First-principles data

At the DFT (r2SCAN) level, Ti6In2N [P-3m1] shows a D(E) averaged from about 0.2 eV below to about 0.2 eV above EF of 1.079 states/eV per atom. At the r2SCAN+D3(BJ)-ATM level, Ag2ClF2 [Fddd] shows a D(E) averaged from about 0.2 eV below to about 0.2 eV above EF of 0.614 states/eV per atom. According to hybrid DFT (HSE06), the (010) face of RhNi3Si2 [Pmc2_1] (13.8 Å slab) has a D(E) averaged from about 0.2 eV below to about 0.2 eV above EF of 0.188 states/eV per atom. At the hybrid DFT (HSE06) level, the (0001) face of FeCo3Ni3 [P6_3/m] (10.0 Å slab) (remark: doubtful) shows a D(E) averaged from about 0.2 eV below to about 0.2 eV above EF of 0.199 states/eV per atom and a spin polarization near EF of 14.67 %. According to hybrid DFT (HSE06), AgInSn3 [C2/m] has a D(E) averaged from about 0.2 eV below to about 0.2 eV above EF of 0.409 states/eV per atom. At the vdW-DF3-opt1 level, the (10-10) face of Cr2Mn [P-3m1] (10.2 Å slab) shows a D(E) averaged from about 0.2 eV below to about 0.2 eV above EF of 1.374 states/eV per atom. According to HSE03, the (11-20) face of Ti4CuAl3 [R3m] (7.1 Å slab) (remark: doubtful: the k-mesh, or the interpolation on it, may be too coarse) has a D(E) averaged from about 0.2 eV below to about 0.2 eV above EF of 0.606 states/eV per atom. At the r2SCAN+SOC level, the (100) face of Ti5Te [Cmmm] (6.0 Å slab) shows a D(E) averaged from about 0.2 eV below to about 0.2 eV above EF of 1.302 states/eV per atom. According to r2SCAN+D3(BJ), the (10-11) surface of Zr3O2 [R-3c] (6.9 Å film) has a D(E) averaged from about 0.2 eV below to about 0.2 eV above EF of 0.677 states/eV per atom. According to hybrid DFT (HSE06), Ca2Pd2Cu [Immm] has a D(E) averaged from about 0.2 eV below to about 0.2 eV above EF of 0.263 states/eV per atom. At the HSEsol level, the (11-20) face of AuInSb [P3m1] (10.1 Å slab) shows a D(E) averaged from about 0.2 eV below to about 0.2 eV above EF of 0.428 states/eV per atom. According to DFT (LDA), the (100) face of LaAuGaAl2 [Imm2] (8.6 Å slab) has a D(E) averaged from about 0.2 eV below to about 0.2 eV above EF of 0.630 states/eV per atom.